First-principles data

tetragonal Ti2Ag in I4/mmm, (110) surface, 16.1 Å film / r2SCAN / density of states within about 0.2 eV of the Fermi level 1.095 states/eV per atom
tetragonal TiCu in P4/mmm, (110) surface, 9.3 Å film / LDA / surface energy 2.10 J/m²
orthorhombic LaVN2F2 in Imma / PBEsol / lattice constant a 7.327 Å / lattice constant b 7.785 Å / lattice constant c 6.689 Å / density 4.454 g/cm³ / mean distance to the nearest neighbour 1.879 Å / shortest distance between two atoms 1.664 Å
monoclinic Ti2GeSi3 in C2, (100) surface, 8.5 Å film / SevenNet-l3i5 (machine-learned potential) / surface energy 1.56 J/m²
trigonal Cs2Pb2Sn2O7 in P-3 / MACE-MPA-0 (machine-learned potential) / volume 24.4 Å³ per atom
orthorhombic MgCuAl2 in Cmcm, neutral hydrogen at an interstitial site, 32-atom cell, from the pure elements / r2SCAN / formation energy 0.47 eV
cubic Cs2SiF6 in Fm-3m / HSE06@PBE / calculated smallest direct gap 9.472 eV
α-CsCl in Pm-3m, (110) surface, 5.8 Å film / revPBE / ionization energy 5.35 eV; vs observed: CsCl (Pm-3m): ionisation energy 7.71 eV (photoelectric threshold)
GeS, atomically thin sheet / HSE06 / electron affinity 2.92 eV
monoclinic Hf5C2N3 in C2/m, sulfur at the nitrogen position (site 1 of 2), 1 in 9 / PBE / lattice constant a 10.86 Å / lattice constant b 3.272 Å / lattice constant c 8.025 Å / mean distance from the doped site to its 6 nearest neighbours 2.474 Å / change in volume per atom 3.077 %
orthorhombic Nb2AsP in Imm2, (100) surface, 5.0 Å film / PBE / density of states within about 0.2 eV of the Fermi level 0.798 states/eV per atom
rhombohedral SnSi4C3Ge2 in R3m / SevenNet-0 (machine-learned potential) / bulk modulus 117 GPa
HfTa4C5 in Immm, neutral C interstitial, 30-atom cell / PBE / largest shift of a host atom 0.323 Å
PtTe2, atomically thin sheet / PBE / ionization energy 4.77 eV
hexagonal MgGa2P2 in P63/mmc / WC / density of states within about 0.4 eV of the Fermi level 0.083 states/eV per atom
CuPt-ordered InGaAs2 in R3m, (11-20) surface, 8.3 Å film / PBEsol / calculated band gap 1.03 eV; vs observed: Ga0.5In0.5As (alloy): band gap 0.8 eV (polycrystal, 100 K, direct, n = 5e16 to 2.5e18 cm-3, photoconductivity)
hexagonal diamond (C), (10-10) surface, 10.8 Å film, hydrogen-capped / PBE+D3(BJ) / ionization energy 2.95 eV
Mo2SSe2Te in P3m1, Sb substituting for Te (site 2 of 2), 1 in 6 / r2SCAN+D3(BJ) (remark: doubtful) / net spin moment of the cell 0.005 μB / largest spin moment on one atom 0.000 μB
GaAl2N3, (010)-cut slab, about 14 Å thick ({110} on the underlying cubic axes), with Y for the outermost Al / PBE / electron affinity 1.79 eV
monoclinic ZrSnS2Se2 in Cm / LDA / density of states within about 0.2 eV of the Fermi level 0.216 states/eV per atom
HfZr2TiSe8 in P2/m, sheet, 2 layers / LDA / ionization energy 5.65 eV
pyrite-type PtP2, (001) surface, 11.4 Å film / PBEsol / calculated band gap 0.23 eV
Ta2VC3 in I4/mmm / PBE / density of states within about 0.2 eV of the Fermi level 0.407 states/eV per atom
ScAlO3 in R3c, Cd substituting for Al, 1 in 8 / LDA / lattice constant a 5.081 Å / lattice constant c 13.32 Å / mean distance from the doped site to its 6 nearest neighbours 2.167 Å / change in volume per atom 4.520 %